crystal	functional	electronic contribution to the dielectric constant	frequency of the softest optical mode at the Brillouin-zone center [cm-1]	highest phonon frequency at Γ with the non-analytical term correction [cm-1]	experiment
macedonite (TiPbO3)	DFT-r2SCAN	5.94	99	860	electronic permittivity = 7 (300 K)